DFT results

Ti₁₀Mn₈FeRu (I4/mmm, tetragonal) by GGA-PBEsol → density of electronic states g(E) within roughly 0.4 eV on either side of the Fermi level 1.010 states/eV per atom